DFT results

transition-state theory on ωB97M-V//r2SCAN+rVV10 gives the reaction [C4H9O3P]H* + Hf(NMe2)4 → [C4H9O3P]Hf(NMe2)3* + HNMe2 (Hf(NMe2)4 = tetrakis(dimethylamido)hafnium) at a full inhibitor layer of butylphosphonic acid (bound by BuPO3H2 + OH* → PC4H10O3* + H2O; 3.4 per nm²) on amorphous SiO2 with 4.1×10¹⁴ OH/cm² (supercell area 1.45 nm², p_gas = 10 Pa) (remark: not checked against measurements; a chelated product may be lower; one patch of a glass that a learned potential made; the slab has a lower form; with estimated vibrations) an activation energy from the local Arrhenius slope for gaseous product desorption at 250 °C of 0.72 eV and a common logarithm of k_des in s⁻¹ for the volatile product at 250 °C of 9.9.